First-principles data

YGaO<sub>3</sub> (space group R32, #155) was studied in MACE-MPA-0 (machine-learned potential), where its Hill-averaged shear modulus G<sub>H</sub> equals 58.68 GPa, its VRH Young's modulus equals 156.6 GPa, its C<sub>11</sub> equals 257.8 GPa, its C<sub>12</sub> equals 128.4 GPa, its C<sub>13</sub> equals 112.2 GPa and its C<sub>33</sub> equals 211.8 GPa.

half-Heusler TiCoSb was studied in DFT (PBE), where its cell length a equals 5.890 Å, its calculated density equals 7.431 g/cm3, its average nearest-neighbor distance ⟨d<sub>NN</sub>⟩ equals 2.550 Å, its d<sub>min</sub>(Co–first shell) equals 2.550 Å and its d<sub>max</sub> from Co to its first coordination shell equals 2.550 Å. Experimentally, it has a = 5.872 Å (MgAgAs type (half-Heusler)).